DFT results

## GaN, pair made of a B-on-Ga substitution and a Sn-on-Ga substitution (B_Ga–Sn_Ga), q = +1, point group C1
HSE06 at r²SCAN's lattice results
interatomic distance d_B–N from the defect B, averaged over 3 adjacent N atoms: 1.651 angstrom